When the open step along [11-2] on the N-ended (111) surface of TiN (Fm-3m) (unreconstructed, one layer high, from the vicinal (7 11 9) surface with terraces 13.4 Å wide, second lowest-energy edge termination in PBEsol at midway chemical potentials, whose least coordinated atom is N with 2 neighbours, stoichiometric) is calculated with DFT (PBEsol), the number of missing neighbors within 2.53 Å per step period, in excess of those of the terraces is 2, the period along the step edge is 5.16 Å and the step height is 2.43 Å.